When CaAgSF (No. 129) is calculated with r2SCAN, the EFG Vzz (Ag) is -1.86 ×10²¹ V/m², the η of the EFG at Ag is 0.00, the EFG Vzz (Ca) is 1.46 ×10²¹ V/m², the η of the EFG at Ca is 0.00, the size of the Ca NMR quadrupolar coupling CQ is 1.44 MHz and the frequency of the uppermost Ca NQR line is 0.308 MHz.